Simulation summary

When triclinic C12H20AuN3Se (P-1, No. 2) is calculated with r2SCAN+rVV10, the average partial charge on nitrogen by Bader partitioning is -1.30 e, the average partial charge on hydrogen by Bader partitioning is 0.04 e, the average partial charge on gold by Bader partitioning is 0.09 e, the average partial charge on carbon by Bader partitioning is 0.25 e and the average partial charge on selenium by Bader partitioning is 0.11 e.
We ran r2SCAN+rVV10 on monoclinic Na2TbPuTe4 (P2/m, No. 10) and found that its DOS effective mass md* of the conduction band is 12 m0, its Nc at 300 K is 9.9e+20 cm^-3, its CB1–CB2 separation within the CBM spin channel is 0.01 eV, its mh is 0.58 m0, its hole DOS mass mdh is 0.71 m0 and its VB effective density of states at 300 K is 1.5e+19 cm^-3.
When hexagonal Ni2AlSi (P63/mmc, No. 194) is calculated with r²SCAN, the magnitude of the Al quadrupole coupling constant is 1.76 MHz, the Al NQR frequency ν_NQR (highest line) is 0.527 MHz, the Si-site Vzz is 7.01 ×10²¹ V/m² and the Si-site field-gradient asymmetry parameter is 0.00.
When monoclinic Rb3DySc2Te6 (C2/m, No. 12) is calculated with HSE (remark: 4f levels left out), the computed direct band gap is 2.42 eV.
When tetragonal CoBe12 (I4/mmm, No. 139) is calculated with r²SCAN, the cell volume per atom is 8.0 A^3/atom.
When tetragonal La4SbTe7 (P-4m2, No. 115) is calculated with r2SCAN+rVV10, the optical reflectivity R at 450 nm is 34 %, the optical reflectivity R at 550 nm is 28 %, the optical reflectivity R at 633 nm is 25 % and the optical reflectivity R at 650 nm is 25 %.
We ran r²SCAN on tetragonal SrPtN (P42/mmc, No. 131) and found that its mean Sr Bader volume is 17.4 Å³, its mean Pt Bader volume is 26.2 Å³ and its mean N Bader volume is 12.8 Å³.
When CsAsCl4 (P21) is calculated with r2SCAN+rVV10, the energy above the convex hull is 58 meV/atom, the cohesive energy Ec is 2.91 eV atom⁻¹ and the density ρ is 3.07 g cm⁻³.
We ran r²SCAN on tetragonal Ca2Pd3AuAs4 (P-4m2, No. 115) and found that its computed VBM–CBM gap is 0.00 eV.
We ran r2SCAN+rVV10 on monoclinic Tl3La2CeS6 (C2/m, No. 12) and found that its mean Tl Bader volume is 31.3 Å³, its mean La Bader volume is 21.3 Å³, its mean Ce Bader volume is 20.6 Å³ and its mean S Bader volume is 31.0 Å³.
When C13H10ClI2N (C2/c) is calculated with r2SCAN+rVV10 shifted to the HSE06 gap, the long-wavelength refractive index is 2.19, the high-frequency dielectric constant is 4.82, the refractive index at 589 nm is 2.53, the birefringence Δn at long wavelengths is 0.810, the birefringence Δn at 589 nm is 1.289 and the threshold energy for direct absorption of 1 per micrometer is 2.57 eV.
When triclinic SrMn2(PO4)2 (P-1, No. 2) is calculated with r2SCAN+U, the effective mass of electrons is 0.56 m0.